Simulation summary

amorphous GaZnO_x (Ga/Zn = 1/5), Zn atom (bonded to 4 O; 2.95 Å from the defect) at interstitial H (charge -1; as H on metal; nearest metals Zn at 1.6 Å, Zn at 1.7 Å, Zn at 2.5 Å, Zn at 3.0 Å and Ga at 3.0 Å); LAK on r2SCAN geometries (remark: such values missed their lab check; a learned potential made the glass; usually not the lowest form at this charge; includes a lasting rearrangement of the glass); QCC C_Q for Zn-67: -30.2 MHz